F absorbed interstitially just under the Al-terminated NiAl(100) surface, F in its lowest-energy position at 2.15–4.3 Å depth, 1.5 atoms nm⁻² / BEEF-vdW on rescaled rev-vdW-DF2 geometries (remark: the same calculation in rev-vdW-DF2 missed its lab check on pure metals) / energy relative to adsorbed F: 5.03 eV
subsurface F interstitial in Pd(111), F adlayer at 10.1 at./nm² (6 at./cell), most weakly held atom buried at its energetically preferred site no more than 2.15 Å down, rest of the layer still on the surface / RPBE on rescaled rev-vdW-DF2 geometries (remark: the same calculation in rev-vdW-DF2 missed its lab check on pure metals; a host atom moved far off its site; metastable, as a structure with a displaced host atom lies lower; reference state: metastable, as a structure with a displaced host atom lies lower) / energy relative to adsorbed F: 0.39 eV